| Crystal | Space group | Functional | Result |
|---|---|---|---|
| InAuS2 | P2/c, No. 13 | r2SCAN meta-GGA | principal EFG component Vzz at the In site -7.69 ×10²¹ V/m²; In-site field-gradient asymmetry parameter 0.05; size of the In NMR quadrupolar coupling CQ 144 MHz; highest NQR transition frequency for In 23.9 MHz; principal EFG component Vzz at the S site 4.97 ×10²¹ V/m²; S-site field-gradient asymmetry parameter 0.58 |
| CrWVTi | F-43m, No. 216 | r2SCAN meta-GGA | bare Drude plasma energy 4.37 eV; position of the lowest plasmon resonance 10.53 eV; solar absorptivity of the opaque material 39 %; fraction of daylight transmitted by a 10-nm-thick film 17 %; ⟨ε2^inter⟩ (800–2500 nm) 51 |
| ZnVO5As | Pnma, No. 62 | r2SCAN meta-GGA | size of the V NMR quadrupolar coupling CQ 10.9 MHz; highest NQR transition frequency for V 2.33 MHz; principal EFG component Vzz at the As site -7.49 ×10²¹ V/m²; As-site field-gradient asymmetry parameter 0.37; size of the As NMR quadrupolar coupling CQ 56.3 MHz; highest NQR transition frequency for As 28.8 MHz |
| Ga4Co9La | I4/mcm, No. 140 | r2SCAN meta-GGA | La 5d PDOS at EF (states/eV/La atom) 0.51; La 4f PDOS at EF (states/eV/La atom) 0.066; Co 3d PDOS at EF (states/eV/Co atom) 0.98; Ga 4s PDOS at EF (states/eV/Ga atom) 0.038; Ga 4p PDOS at EF (states/eV/Ga atom) 0.36 |
| Fr4PdP2O8 | P-1, No. 2 | r2SCAN meta-GGA | formation energy -2.1 eV atom⁻¹ |
| In2Ag3Sr2 | Cmcm, No. 63 | r2SCAN meta-GGA | spectral position of the reflectivity minimum 670 nm; reflectivity at the bottom of the spectral dip 54 % |
| MoWTe2Se2 | P-6m2, No. 187 | r2SCAN+rVV10 | conduction-band effective mass 0.71 m₀ |
| YHIBr | R3m, No. 160 | r2SCAN+rVV10 shifted to the HSE06 gap | static refractive index n(0) 2.20; optical permittivity ε_opt 4.85; real refractive index (589 nm) 2.29; long-wavelength birefringence 0.050; birefringence at 589 nm 0.066; Abbe number 19 |
| Pd14ZnAs | Amm2 | r2SCAN meta-GGA | Bader partial charge averaged over Pd sites -0.06 e; Bader partial charge averaged over Zn sites 0.60 e; Bader partial charge averaged over As sites 0.22 e |
| SnAgSeS | P4mm, No. 99 | r2SCAN+rVV10 | spectral position of the reflectivity minimum 600 nm; reflectivity at the bottom of the spectral dip 17 % |
| Cl3F | Cmc2_1, No. 36 | r2SCAN+rVV10 | hole effective mass along the b axis 2.2 m₀; hole effective mass along a 3.7 m₀; hole effective mass along [001] 7.2 m₀ |
| BiTeO3F | Pca2_1, No. 29 | r2SCAN meta-GGA | principal EFG component Vzz at the F site 4.96 ×10²¹ V/m²; F-site field-gradient asymmetry parameter 0.40 |